Simulation summary

| crystal | symmetry | system | measured | theory | remark | E_form [eV/atom] |
|---|---|---|---|---|---|---|
| rhombohedral ordered In1.5Ga0.5O3 | #146 | - | - | RPBE | doubtful: it includes the strain energy of another functional's geometry | -1.4 |
| NbWTe4 | P-6m2 | - | - | rev-vdW-DF2 | - | -0.2 |
| tetragonal CdSbInS4 | #82 | - | - | revPBE | doubtful: it includes the strain energy of another functional's geometry | -0.3 |
| cubic ZnSe | #225 | - | ZnSe (F-43m): formation enthalpy = -163 kJ/mol | PET-MAD-S 1.6 (machine-learned potential) | - | -0.5 |
| In3PAs2 | P3m1 | - | - | DFT (r2SCAN) | - | -0.4 |
| CdSnO2 | P4mm | - | - | MACE-MPA-0 (machine-learned potential) | doubtful: it includes the strain energy of another functional's geometry | -1.1 |
| WNbCN | I-4m2 | - | - | DFT-PBEsol | - | -0.4 |
| Ba3Hf2SnO9 | P-3m1 | - | - | MACE-MPA-0 (machine-learned potential) | - | -3.1 |
| Re3Mn3Sn2 | Pm | - | - | DFT (LDA) | - | 0.3 |
| orthorhombic TiWSi4 | #38 | - | - | DFT (r2SCAN) | doubtful: it includes the strain energy of another functional's geometry | -0.2 |
| trigonal H2Sb2TiO6 | #164 | - | - | DFT-PBE | doubtful: it includes the strain energy of another functional's geometry | -1.0 |
| cubic MgPt4Sn | #216 | - | - | SevenNet-0 (machine-learned potential) | - | -0.4 |
| Sr2TiPbO6 | P4/mmm | - | - | SevenNet-l3i5 (machine-learned potential) | - | -2.4 |
| monoclinic CuGaSSe | #9 | - | - | PET-OMat-S (machine-learned potential) | - | -0.5 |
| Ag2Pb | Fm-3m | - | - | DFT (LDA) | - | 0.3 |
| trigonal Cr5P4I4 | #156 | - | - | DFT-PBEsol | - | -0.1 |
| BaCaHf2O6 | P4/mmm | - | - | DFT-PBE | doubtful | -3.3 |
| rhombohedral OsAgS3 | #161 | - | - | DFT-PBE | - | 0.1 |
| monoclinic Cd2Si2Sb3I3 | #8 | - | - | MACE-MPA-0 (machine-learned potential) | doubtful: it includes the strain energy of another functional's geometry | -0.1 |
| NiAs-type CoAs | - | - | CoAs (Pnma): formation enthalpy = -0.21 eV/atom (298.15 K) | PET-OMat-S (machine-learned potential) | - | -0.3 |
| VSe | Fm-3m | started as R-3m | - | DFT-PBEsol | not the ground state | -0.3 |
| rhombohedral LiAuReCl6 | #146 | - | - | rev-vdW-DF2 | - | -0.8 |
| 6H-SiC | - | - | formation enthalpy = -65.2 kJ/mol (6H, 298 K) | PW91 | - | -0.3 |
| orthorhombic MgCuO2 | #38 | - | - | DFT-PBE | - | -1.6 |
| monoclinic SnTiReTe6 | #8 | - | - | PET-OMat-S (machine-learned potential) | - | -0.2 |
| GaN | - | - | formation enthalpy = -37.7 kcal/mol, or -0.817 eV/atom (standard heat of formation extracted from N2 equilibrium pressure curve, equilibrium N2 pressure) | SevenNet-l3i5+D3(BJ) (machine-learned potential) | - | -0.6 |
| tetragonal LuS2 | #129 | - | - | DFT-PBEsol | - | -1.7 |
| triclinic Zr3Se2S4 | #2 | - | - | r2SCAN+D3(BJ) | - | -1.8 |
| hexagonal LaPtIn | #189 | - | - | DFT-PBE | - | -1.0 |
| NiV2 | Fm-3m | - | - | DFT-PBE | - | 0.5 |
| CdSnO3 | Pnma | - | - | DFT-PBE | doubtful: it includes the strain energy of another functional's geometry | -1.3 |
| rhombohedral Cd2BiCl | #160 | - | - | MACE-MPA-0 (machine-learned potential) | doubtful: it relaxed to a cell whose proportions differ from the given one's by over 8% | -0.3 |